Simulation summary

When a Si dangling bond (backed by two Si and one Ge) with added H near the interface of nitrided SiO2 on Si0.75Ge0.25(110) strained to Si (at a depth of 0.7 Å in the Si0.75Ge0.25 from interface 1) is calculated with HSE06 (remark: one site in one model; a lower structure may be missing; this method missed its lab check), the hydrogen binding energy relative to the interstitial 9.5 Å inside Si0.75Ge0.25, with the Fermi level at the valence band maximum of Si0.75Ge0.25 (positive if bound) is 2.21 eV, the energy to release H into an interstitial site 9.5 Å into Si0.75Ge0.25, Fermi level mid-gap in Si0.75Ge0.25 is 2.66 eV and the binding energy (positive if bound) relative to interstitial H 9.5 Å into the Si0.75Ge0.25, Fermi level at the CBM of Si0.75Ge0.25 is 2.10 eV.